Simulation summary

| Compound | Theory | Remark | Activation barrier from the adsorbed reactant [eV] |
|---|---|---|---|
| reaction HfH(cyclo[CCHCHCHCH])Cl* → Hf(cyclo[CCHCHCHCH])Cl* + H* on Hf/N-terminated HfN(100) | r²SCAN+rVV10//rev-vdW-DF2 | the same calculation in rev-vdW-DF2 missed its lab check | 1.10 |